Calculated properties

Formula, Symmetry, Case, Method, Remark, Result
Ga3Al2N4P, Cm, -1% biaxial strain in the (010) plane, DFT-r2SCAN, -, strain energy 2.898 meV per atom; average in-plane stress (σ_xx + σ_yy)/2 (tensile > 0) -3.783 GPa
ordered InP0.75Sb0.25, "Amm2, No. 38", "under biaxial strain of +1.5% in the (100) plane, other dimensions fixed", GFN1-xTB (tight binding), -, strain energy 5.297 meV per atom; average in-plane stress (σ_xx + σ_yy)/2 (tensile > 0) 1.950 GPa
Au, Fm-3m, -3% uniaxial strain along [001], WC, "doubtful: the k-mesh, or the interpolation on it, may be too coarse", strain energy 0.432 meV per atom; applied uniaxial stress (σ > 0 for tension) -0.769 GPa
anatase (TiO2), -, -1% isotropic strain within the (100) plane, PET-MAD-S 1.6 (machine-learned potential), -, strain energy 2.176 meV per atom; average in-plane stress (σ_xx + σ_yy)/2 (tensile > 0) -3.112 GPa
Ca3GeO, "Imma, No. 74", +1.5% isotropic strain within the (001) plane, DFT-r2SCAN, -, strain energy 4.145 meV per atom; average in-plane stress (σ_xx + σ_yy)/2 (tensile > 0) 2.067 GPa
TaLi7O6, "R3, No. 146", -1.2% isotropic strain within the (0001) plane, DFT (LDA), -, strain energy 1.571 meV per atom; average in-plane stress (σ_xx + σ_yy)/2 (tensile > 0) -2.395 GPa
HfSr2O4, "Pbam, No. 55", +1.5% isotropic strain within the (001) plane, PET-OMat-S (machine-learned potential), -, strain energy 4.866 meV per atom; average in-plane stress (σ_xx + σ_yy)/2 (tensile > 0) 3.353 GPa
CdIrSr2, "Cm, No. 8", +1.5% isotropic strain within the (001) plane, MACE-MPA-0 (machine-learned potential), -, strain energy 4.285 meV per atom; average in-plane stress (σ_xx + σ_yy)/2 (tensile > 0) 1.227 GPa
ZnBaO2, "Cmcm, No. 63", -1.5% isotropic strain within the (001) plane, DFT-r2SCAN, -, strain energy 5.359 meV per atom; average in-plane stress (σ_xx + σ_yy)/2 (tensile > 0) -3.676 GPa
HfCu2, P6/mmm, +1.5% biaxial strain in the (0001) plane, DFT-r2SCAN, doubtful, strain energy 5.696 meV per atom
ordered Cd0.75Zn0.25Te, "Amm2, No. 38", under uniaxial strain of -3% in the [100] direction, DFT-PBEsol, -, strain energy 4.193 meV per atom; applied uniaxial stress (σ > 0 for tension) -1.382 GPa
RhAgCs2Cl6, "P-3m1, No. 164", -2% isotropic strain within the (10-10) plane, DFT-PBEsol, -, strain energy 1.739 meV per atom; average in-plane stress (σ_xx + σ_yy)/2 (tensile > 0) -0.503 GPa
orthorhombic Sb2Se3, Pnma, "-3% biaxial strain in the (100) plane, other dimensions held", rVV10, -, strain energy 15.18 meV per atom; average in-plane stress (σ_xx + σ_yy)/2 (tensile > 0) -3.050 GPa
Al3BN2P2, "P-4m2, No. 115", "under biaxial strain of +2.4% in the (001) plane, other dimensions fixed", DFT (LDA), -, strain energy 15.22 meV per atom; average in-plane stress (σ_xx + σ_yy)/2 (tensile > 0) 7.738 GPa
NiCo2RuSi8, "P4/mmm, No. 123", +3% isotropic strain within the (001) plane, GFN1-xTB (tight binding), -, strain energy 4.134 meV per atom; average in-plane stress (σ_xx + σ_yy)/2 (tensile > 0) 1.450 GPa
InGa3P2Sb2, P-4m2, -3% biaxial strain in the (001) plane, PET-MAD-S 1.6 (machine-learned potential), -, strain energy 13.67 meV per atom; average in-plane stress (σ_xx + σ_yy)/2 (tensile > 0) -2.929 GPa